Calculated properties

RbUMoO₆ in Imma by DFT-HSE06 => calculated band gap 0.27 eV
HfGe₂O₆ in C2/c by r2SCAN shifted to the HSE06 gap => refractive index at long wavelengths 1.75, electronic permittivity 3.05, refractive index at 589 nm 1.77, birefringence at long wavelengths 0.055, birefringence at 589 nm 0.059, Abbe number 52
CrZr3Te8 in R-3m by DFT-HSE06 => calculated band gap 0.00 eV
Ba₂Cu₂Zn₃ in C2/m by DFT-r2SCAN => mean Bader basin volume (Ba) 29.3 Å³, mean Bader basin volume (Cu) 19.1 Å³, mean Bader basin volume (Zn) 20.9 Å³